{"formula": "Tm4Ni2InGe4", "sg": "C2/m", "case": "(100) surface, ending in half a plane of In over Ge", "xc": "r2SCAN meta-GGA", "half the trace of the surface stress tensor (tensile positive) [N/m]": 1.2}
{"formula": "alpha-cadmium diphosphide", "case": "As substitutional on P (As_{P}), site 4a at 0.12 0.44 0.35, in the growth that favours it most", "xc": "r2SCAN with HSE06 band edges", "defect formation enthalpy with the Fermi energy at midgap [eV]": 0.13}
{"formula": "Ca3Ti2O7", "sg": "Cmc21, #36", "case": "Al substitutional on Ti (Al_{Ti})", "xc": "r2SCAN with HSE06 band edges", "(0/1-) defect level above the top of the valence band [eV]": 0.97, "(0/1-) defect level below the bottom of the conduction band [eV]": 3.09}
{"formula": "BaNiSi2", "sg": "Pmmn, #59", "case": "(010) facet, Si-terminated, with BaNi beneath", "xc": "r2SCAN meta-GGA", "E_vac − EF [eV]": 3.62}
{"formula": "silicon diselenide", "sg": "P21/c, #14", "case": "F substitutional on Se (F_{Se}), site 4e at 0.01 0.05 0.75, in the growth that favours it most", "xc": "r2SCAN+rVV10 with HSE06 band edges", "formation energy in the +1 charge state with the Fermi level at the valence band maximum [eV]": 0.44, "formation energy in the 0 charge state with the Fermi level at the valence band maximum [eV]": 1.66, "formation energy in the -1 charge state with the Fermi level at the valence band maximum [eV]": 3.71}
{"formula": "rubidium tetrathiomolybdate", "sg": "Pnma, #62", "case": "(101) facet, Rb-terminated, with 2 S, S, Mo, Rb, RbS2 and S beneath, from the bulk band edges", "xc": "r2SCAN+rVV10", "electron affinity (EA) [eV]": 3.43}
{"formula": "SrRu2O8", "sg": "R-3, #148", "case": "(10-11) facet, O-terminated, with RuO beneath", "xc": "r2SCAN meta-GGA", "E_vac − EF [eV]": 6.27}
{"formula": "Rh6Sn5B2", "sg": "P-62m, #189", "case": "(10-10) facet, Sn-terminated, with Sn and 2 Rh beneath", "xc": "r2SCAN meta-GGA", "out-of-plane displacement of outer tin atoms (positive away from the slab centre) [angstrom]": 0.15}
{"formula": "rock-salt MgSe", "sg": "Fm-3m", "case": "(210) surface, ending in half a plane of MgSe over MgSe", "xc": "r2SCAN meta-GGA", "E_surf [J m-2]": 0.64}
{"formula": "Sr2Fe3O3Se2", "sg": "Pbam, #55", "case": "(100) facet, O-terminated, with Fe and SrSe beneath, from the bulk band edges", "xc": "r2SCAN meta-GGA", "ionization potential (IP) [eV]": 3.85}
{"formula": "Sr3Ge2B6O16", "sg": "P-1, #2", "case": "electron self-trapping", "xc": "r2SCAN meta-GGA", "self-trapping energy [eV]": 1.33, "trap level below the conduction band edge [eV]": 3.70, "distortion energy E_dist [eV]": 2.37, "activation energy for hopping [eV]": 0.99}
{"formula": "CdS", "sg": "P63mc", "case": "S vacancy, site 2a at 0 0 0.19, in the growth that favours it most", "xc": "r2SCAN+rVV10 with HSE06 band edges", "defect formation enthalpy with the Fermi energy at midgap [eV]": 1.30}
{"formula": "C18H6F6N2O4", "sg": "P21/c", "case": "N vacancy", "xc": "DD-RSH-CAM", "(1+/0) defect level above the top of the valence band [eV]": 0.83, "(1+/0) defect level below the bottom of the conduction band [eV]": 3.95, "(0/1-) defect level above the top of the valence band [eV]": 3.63, "(0/1-) defect level below the bottom of the conduction band [eV]": 1.15}
{"formula": "HfSiO4", "sg": "I41/amd", "case": "P on Si's site next to Ti on Hf's site", "xc": "HSE06 hybrid DFT", "remark": "P_Si–Ti_Hf(-5) may not be converged", "net spin magnetic moment ms at defect charge -5 [μ_B]": 2}
{"formula": "Mg3Ta6O11", "sg": "P-3m1, #164", "case": "(01-11) facet, terminated by half a plane of Mg, with Ta beneath and, on the other side, terminated by half a plane of Mg, with Ta4O5 beneath", "xc": "r2SCAN meta-GGA", "average surface energy of the two slab faces [J m-2]": 1.86, "mean direction-averaged surface stress (tensile positive) [N/m]": 1.2}
{"formula": "LaIrGe", "sg": "I41md, #109", "case": "(001) facet, terminated by half a plane of La, with Ge beneath and, on the other side, terminated by half a plane of La, with Ir beneath", "xc": "r2SCAN meta-GGA", "average surface energy of the two slab faces [J m-2]": 1.49, "mean direction-averaged surface stress (tensile positive) [N/m]": 0.8}
{"formula": "CePdSb2", "sg": "P4/nmm, #129", "case": "(101) facet, Sb-terminated, with PdSb beneath", "xc": "r2SCAN meta-GGA", "local magnetic moment of the topmost Ce atoms [μ_B]": 1.01}
{"formula": "Li2O", "sg": "Fm-3m", "case": "Cu on Li's site", "xc": "r2SCAN with HSE06 band edges", "N_unpaired (q = +2)": 2, "N_unpaired (q = +1)": 1, "N_unpaired (q = 0)": 0.00, "N_unpaired (q = -1)": 1}
{"formula": "V0.75Hf0.25B2", "sg": "P6/mmm", "case": "random alloy", "xc": "r2SCAN meta-GGA", "cell volume per atom [Å³ per atom]": 8.3}
{"formula": "Al2O3", "case": "Cr migration by the interstitial mechanism, corundum, charge +3, unpaired electrons: 3", "xc": "r2SCAN meta-GGA", "remark": "1 of the search's elastic bands or relaxations gave no result, which could hide a lower path; this method missed its lab check", "migration energy along the [0 0 1] direction [eV]": 3.34}
{"formula": "Nb9MoO25", "sg": "C2", "case": "(100) surface, ending in O over Nb, O (out of NbO), half a plane of O, Nb (out of NbO), O, O and O", "xc": "r2SCAN+U", "E_vac − EF [eV]": 3.70}
{"formula": "HgGa4P4Se", "sg": "R3m, #160", "case": "C substitutional on P (C_{P}), site 3a at 0 0 0.84", "xc": "r2SCAN with HSE06 band edges", "(0/1-) defect level above the top of the valence band [eV]": 0.05, "(0/1-) defect level below the bottom of the conduction band [eV]": 1.58}
{"formula": "rocksalt rubidium iodide", "case": "neutral I vacancy (V_{I}), q=0, unpaired electrons: 1", "xc": "RPA+ on r2SCAN's orbitals", "remark": "this method missed its lab check", "E_f relative to half a free I2 molecule [eV]": 4.14}
{"formula": "Zr5Si2.25Ga0.75", "sg": "P63/mcm, #193", "case": "configurationally random alloy", "xc": "r2SCAN meta-GGA", "cell volume per atom [Å³ per atom]": 19.6}